Computed values

## C segregated at the Σ5 (210)[001] symmetric tilt grain boundary in bcc Nb, area per solute atom of 0.98 nm²
r²SCAN results
remark: not checked against measurements
free-surface segregation energy from an interstitial site in bulk Nb (negative if bound) (solute at its most stable site on either fracture surface): -0.25 eV